GGA-PBEsol gives a tin atom occupying a silicon lattice site (next to 5 Si, 1 Ta and 4 W) in orthorhombic TaW$_{3}$Si$_{8}$ (space group Cmmm, #65) (sublattice concentration 1/24) a substitutional energy of 2.07 eV.
GGA-PBE gives the (001) surface of rock-salt TiN (space group Fm-3m) (8.5 Å film) a surface energy σ of 1.30 J/m².